Simulation summary

Task: estimate the r2SCAN ΔSCF on r2SCAN+rVV10 geometries result for a surface Ti atom (bonded to 5 N, and to N of the adsorbate; 0.1 Å below the adsorbate-free surface's top heavy atom; one of 2 alike) beside intact adsorbed N2H4 on bare TiN (100) substrate (adsorbate coverage of 0.86 per nm²) (remark: its lab check passed, but had no case like this; the hole is probably overscreened in this small cell).
Answer: core-level Ti 2p3/2 binding-energy shift (relative to the substrate's own line) 0.13 eV and final-state (screening) part of the Ti 2p3/2 shift (relative to the substrate's own line) -0.10 eV